Simulation summary

Within PBE0-D3(BJ)//ωB97X-D3(BJ), the gas-phase dissociative ionization e⁻ + ZnCl(OSiH3) → Zn(OSiH3) + Cl⁺ + 2 e⁻ (remark: not checked against measurements) is found to have a thermodynamic threshold (T = 0 K) of 17.37 eV.
the gas-phase dissociative ionization e⁻ + BMeCl → BCl + CH3⁺ + 2 e⁻ was studied in r2SCAN-D4//ωB97X-D3(BJ) (remark: not checked against measurements), where its thermodynamic threshold (T = 0 K) equals 13.14 eV.
the gas-phase dissociative ionization e⁻ + ZnEt2(NMe3) → ZnEt(NMe3) + C2H5⁺ + 2 e⁻ was studied in r2SCAN-D4//ωB97X-D3(BJ) (remark: not checked against measurements), where its thermodynamic threshold (T = 0 K) equals 10.91 eV.
the gas-phase dissociative attachment of an electron to [LiH]2 (ionic fragment: LiH⁻, neutral fragment: LiH) was studied in CCSD(T)//ωB97X-D3(BJ) (remark: not checked against measurements), where its thermodynamic threshold (T = 0 K) equals 1.69 eV.
Within ωB97M-V//ωB97X-D3(BJ), the gas-phase dissociative ionization e⁻ + (CH2SiH2)2 → C2H7Si2 (SMILES [CH]1[SiH2]C[SiH2]1) + H⁺ + 2 e⁻ (parent molecule: 1,3-disilacyclobutane) (remark: not checked against measurements) is found to have a thermodynamic threshold (T = 0 K) of 17.64 eV.
the gas-phase dissociative electron attachment e⁻ + AlMe2(OMe) → AlMe(OMe) + CH3⁻ was studied in r2SCAN-D4//ωB97X-D3(BJ) (remark: not checked against measurements), where its thermodynamic threshold (T = 0 K) equals 3.37 eV.
Within ωB97M-V//ωB97X-D3(BJ), the gas-phase dissociative electron attachment e⁻ + Pt(CO)2(CNMe) → Pt(CO)2⁻ + CNMe (CNMe: methyl isocyanide) (remark: not checked against measurements) is found to have a thermodynamic threshold (T = 0 K) of 0.31 eV.
the gas-phase dissociative ionization e⁻ + NbCl2 → NbCl⁺ + Cl + 2 e⁻ was studied in B2GP-PLYP-D3(BJ)//ωB97X-D3(BJ) (remark: not checked against measurements), where its thermodynamic threshold (T = 0 K) equals 12.22 eV.
Within B2GP-PLYP-D3(BJ)//ωB97X-D3(BJ), the gas-phase dissociative electron attachment e⁻ + In(allyl)2 → In(allyl)⁻ + allyl (remark: not checked against measurements) is found to have a thermodynamic threshold (T = 0 K) of 0.09 eV.
the gas-phase dissociative ionization e⁻ + WClBr2 → WClBr + Br⁺ + 2 e⁻ was studied in ωB97M-V//ωB97X-D3(BJ) (remark: not checked against measurements; a ground state's spin is unsure), where its thermodynamic threshold (T = 0 K) equals 15.44 eV.
Within CCSD(T)//ωB97X-D3(BJ), the F⁻ + SnF(NH2)2⁺ ion-pair channel of gas-phase SnF2(NH2)2 under electron impact (remark: not checked against measurements) is found to have a thermodynamic threshold (T = 0 K) of 9.19 eV.
Within ωB97M-V//ωB97X-D3(BJ), the gas-phase dissociative ionization e⁻ + Pd(allyl)F → Pd(allyl)⁺ + F + 2 e⁻ (remark: not checked against measurements) is found to have a thermodynamic threshold (T = 0 K) of 10.65 eV.